Calculated properties

We ran r2SCAN meta-GGA on monoclinic Ba6SrCa5Mg4 (C2/m, No. 12) and found that its density of states within about 0.4 eV of the Fermi level is 1.124 states/eV per atom and its energy of mixing from Ba3Sr3Mg2 and Ba3Ca3Mg2 in the Immm structure is 0.314 meV/atom.

We ran DFT-LDA on a P substitutional on B in tetragonal LaRu2In2B (P4/mmm, No. 123) (1 of 4 replaced) and found that its density of states within about 0.4 eV of the Fermi level is 0.501 states/eV per atom.

When a neutral N vacancy (site 2 of 2) in Zr8In2C3N3 (P-3m1) (48-atom cell) is calculated with HISS, the density of states within about 0.4 eV of the Fermi level is 0.253 states/eV per atom.

When a S substitutional on As (site 3 of 4) in trigonal In3Al3N2As4 (P3m1, No. 156) (1 of 12 replaced) is calculated with r2SCAN+SOC, the density of states within about 0.4 eV of the Fermi level is 0.074 states/eV per atom.

When La4Al3FeC4N4 (I-42m) is calculated with rMS-RPBEl, the density of states within about 0.4 eV of the Fermi level is 0.220 states/eV per atom, the spin polarisation near the Fermi level is -56.80 % and the largest spin moment on one atom is 1.907 μB.

We ran HSE12 on a Si substitutional on Ga in hexagonal Mg2RhGa (P63/mmc, No. 194) (1 of 8 replaced) and found that its density of states within about 0.4 eV of the Fermi level is 0.401 states/eV per atom.

We ran r2SCAN+SOC on a neutral Pd-on-Ag antisite (site 1 of 3) in Pd2Ag5 (C2/m) (28-atom cell) and found that its density of states within about 0.4 eV of the Fermi level is 0.266 states/eV per atom.

We ran HSE06 hybrid DFT on a neutral P vacancy in hexagonal Ti6BP2 (P-62m, No. 189) (supercell of 27 atoms) and found that its density of states within about 0.4 eV of the Fermi level is 0.411 states/eV per atom.

We ran r2SCAN meta-GGA on a P substitutional on Te in cubic Ir2AuTe4 (Fd-3m, No. 227) (1 of 32 replaced) and found that its density of states within about 0.4 eV of the Fermi level is 0.373 states/eV per atom.

We ran WC on trigonal Sr3Ti2AlO9 (P-3m1, No. 164) and found that its density of states within about 0.4 eV of the Fermi level is 0.367 states/eV per atom.

We ran WC on tetragonal Ba2CaAu3Sn4 (P-4m2, No. 115) and found that its density of states within about 0.4 eV of the Fermi level is 0.513 states/eV per atom.

We ran r2SCAN meta-GGA on a neutral Ba vacancy (14-fold site) in Ba3Al5 (P63/mmc) (32-atom cell) and found that its density of states within about 0.4 eV of the Fermi level is 0.472 states/eV per atom.

We ran GGA-PBEsol on a neutral Zr vacancy (site 2 of 2) in monoclinic Zr3Cr2N5 (C2/m, No. 12) (supercell of 30 atoms) and found that its density of states within about 0.4 eV of the Fermi level is 0.246 states/eV per atom, its spin polarisation near the Fermi level is -20.73 %, its net spin moment of the cell is 13.59 μB and its largest spin moment on one atom is 2.104 μB.

When a Ni substitutional on Si in 1T-silicon ditelluride (1 of 9 replaced) is calculated with rVV10 (remark: doubtful), the density of states within about 0.4 eV of the Fermi level is 0.482 states/eV per atom.

When a neutral Au-on-Y antisite in hexagonal Mg3Y3Au2Ga (P-62m, No. 189) (supercell of 27 atoms) is calculated with mBEEF, the density of states within about 0.4 eV of the Fermi level is 0.594 states/eV per atom.

We ran r2SCAN+SOC on a neutral Mg vacancy in MgYAgCu (F-43m) (32-atom cell) and found that its density of states within about 0.4 eV of the Fermi level is 0.627 states/eV per atom.

When rhombohedral nickel(II) telluride (NiTe) (R3m, No. 160) is calculated with GGA-PBEsol, the density of states within about 0.4 eV of the Fermi level is 0.542 states/eV per atom.

We ran HSE06 hybrid DFT on a neutral Ge-on-Cr antisite in tetragonal CrGeO4 (I41md, No. 109) (supercell of 36 atoms) and found that its density of states within about 0.4 eV of the Fermi level is 0.001 states/eV per atom, its net spin moment of the cell is 10 μB and its largest spin moment on one atom is 1.880 μB.

We ran rVV10 on Nb substituting for Zr in Zr2Br5Cl (Amm2) (1 in 8) and found that its density of states within about 0.4 eV of the Fermi level is 0.565 states/eV per atom.

We ran SG4 on a neutral Si-on-Zn antisite (site 2 of 3) in tetragonal La2Zn4Al3Si (P-4m2, No. 115) (supercell of 40 atoms) and found that its density of states within about 0.4 eV of the Fermi level is 0.287 states/eV per atom.

We ran HSE06 hybrid DFT on cubic trititanium aluminide (Ti3Al) (Pm-3n, No. 223) and found that its density of states within about 0.4 eV of the Fermi level is 0.933 states/eV per atom.

We ran HSE06 hybrid DFT on a neutral As interstitial in SrPtCuAs2 (P4/nmm) (30-atom cell) and found that its density of states within about 0.4 eV of the Fermi level is 0.232 states/eV per atom.

When a F substitutional on S (next to 1 Mo and 2 Nb) in orthorhombic NbMo2ReS8 (Pmm2, No. 25) (1 of 16 replaced) is calculated with HSE12s+SOC, the density of states within about 0.4 eV of the Fermi level is 0.214 states/eV per atom.

We ran r2SCAN meta-GGA on a N substitutional on O in cubic Y6In2CO (Fm-3m, No. 225) (1 of 4 replaced) and found that its density of states within about 0.4 eV of the Fermi level is 0.377 states/eV per atom.